SiO2/Si(110) stack, interstitial H (charge -1; 8.2 Å into the Si from the interface; nearest its centre are H at 0.0 Å, Si at 1.7 Å and Si at 2.4 Å) in a stack | PBEsol on HSE06 geometries (remark: atoms' shifts narrowly missed their lab check; one small model of the interface) | defect-induced initial-state Si 2p core-level shift for one atom 1.7 Å from the defect center: -0.45 eV | defect-induced initial-state Si 2p core-level shift for one atom 2.4 Å from the defect center: -0.33 eV | mean defect-induced chemical shift of the silicon 2p binding energy (initial state, 2 atoms at 2.5 Å from the defect centre): -0.32 eV | mean defect-induced chemical shift of the silicon 2p binding energy (initial state, 3 atoms at 2.6 Å from the defect centre): -0.44 eV | mean defect-induced chemical shift of the silicon 2p binding energy (initial state, 3 atoms at 2.9 Å from the defect centre): -0.26 eV | defect-induced initial-state Si 2p core-level shift for one atom 4.2 Å from the defect center: -0.56 eV